Calculated properties

Formula  Space group  Method  Compression modulus [GPa]
RhCuAl3  I4mm  DFT-PBEsol  134
RuNi₂Ga₃  P4/mmm, tetragonal  DFT-PBEsol  190
TiSn₂S₅Se  P3m1, trigonal  MACE-MPA-0+D3(BJ) (machine-learned potential)  37
AuAsO₂  P2₁/m, monoclinic  DFT-PBEsol  39
SrZnCdF₆  P312, trigonal  SevenNet-0 (machine-learned potential)  65
LiCu2PSe4  I-42m  DFT-PBEsol  56
BaCaAuAg  Amm2, orthorhombic  PET-OMAD-S (machine-learned potential)  34
LuNbS₂O₂  C2, monoclinic  SevenNet-l3i5+D3(BJ) (machine-learned potential)  101
Mg3Zn2STe4  Cm  PET-MAD-S 1.6 (machine-learned potential)  43
NbTiZnIn  P4mm  DFT-PBEsol  133
HfTiSe₄  Pmn2₁, orthorhombic  DFT-PBEsol  39
Mg3TeS2  Cmc21  PET-OMat-S (machine-learned potential)  47